Computed values

compound  case  theory  shortest H-Ni distance from the solute [Å]  shortest H-Al distance from the solute [Å]  Voronoi atomic volume of segregated H [Å³]
interstitial H at the Σ7 (321)[-111] symmetric tilt grain boundary in CsCl-type NiAl  lowest-energy site, one solute atom per 0.92 nm²  r2SCAN meta-GGA  1.68  2.01  8.2